HSE06-D3(BJ) on r2SCAN+rVV10 geometries gives a parallel bilayer of MoSi2N4 in AbBcBbA BcCaCcB stacking (under a vertical pressure of 8 GPa, sites lettered from the bottom, anions in capitals) (remark: not checked against measurements) a dipole potential step (upper vacuum relative to lower vacuum) of 329.8 mV. HSE06-D3(BJ) on r2SCAN+rVV10 geometries predicts that an antiparallel bilayer of CdCl2 on HfSe2 in AbC CbA stacking (sites lettered from the bottom, anions in capitals, strained to a common lattice) (remark: not checked against measurements) has a dipole potential step (upper vacuum relative to lower vacuum) of 59.5 mV. optB86b-vdW gives a bilayer of GaSe-type Ga2SSe (Se-Ga-Ga-S from the bottom) on GaS in AbbA CaaC stacking (sites lettered from the bottom, anions in capitals, strained to a common lattice) (remark: not checked against measurements) a dipole potential step (upper vacuum relative to lower vacuum) of -217.8 mV, an interlayer C-mode frequency (rigid-layer approximation) of 15.3 cm^-1 and an interlayer breathing frequency ωLB in the rigid-layer model of 28.4 cm^-1. HSE06-D3(BJ) on r2SCAN+rVV10 geometries gives the bilayer with SnS2 below and ZrSSe above, AbC BaC stacking, ZrSSe layered Se-Zr-S from the bottom (sites labeled bottom to top, uppercase for anions and lowercase for cations, strained to the same lattice parameter) (remark: not checked against measurements) a dipole potential step (upper vacuum relative to lower vacuum) of 2.7 mV.